Calculated properties

| crystal | case | functional | remark | interatomic Cl-Ga distance in the activated complex (bond made by the reaction) [Å] | interatomic Si-F distance in the activated complex (bond made by the reaction) [Å] | r(Si-Cl) at the TS, bond broken [Å] | lower bound on the barrier's imaginary frequency along the reaction coordinate at the transition state [1/cm] |
|---|---|---|---|---|---|---|---|
| F-terminated β-Ga2O3(010) (11.6 F/nm²) | ligand transfer F* + SiHCl(CH3)2 → Cl* + SiHF(CH3)2, which hands Cl to a top Ga atom (originally bonded to 3 F and 2 O), simulation cell with a 1.37 nm² cross-section parallel to the surface | r²SCAN+rVV10 | the surface is metastable, as it has a lower form | 2.26 | 1.87 | 2.62 | 101 |